Simulation summary

Q: What does MACE-MPA-0 (machine-learned potential) give for tetragonal N5NbZr4 in I4/mmm, tetragonal (remark: without LO-TO splitting)?
A: The maximum zone-center phonon frequency (no LO-TO splitting) is 481 cm-1.